First-principles data

We ran PBE on Li5SbO5 in C2/m, no. 12 (ε = +3% along [001], all other strain components zero) and found that its mean electron mass is 0.51 m_e.
We ran PBEsol on Sr3Hf2ZrO9 in P4/mmm, no. 123 and found that its mean electron mass is 0.50 m_e.